Calculated properties

PBEsol ΔSCF on r2SCAN+rVV10 geometries predicts that a surface Cu atom (bonded to 9 Cu, and to N of the adsorbate; 0.2 Å above the adsorbate-free surface's top heavy atom) beside intact adsorbed As(NMe2)3 on pristine copper (111) substrate (adsorbed at an areal density of 1.14/nm²) (remark: its lab check passed, but had no case like this) has a Cu 2p3/2 core-level binding energy relative to EF (calibrated against one experimental peak) of 932.49 eV and a Cu 2p3/2 core-level shift with respect to the substrate line of -0.32 eV.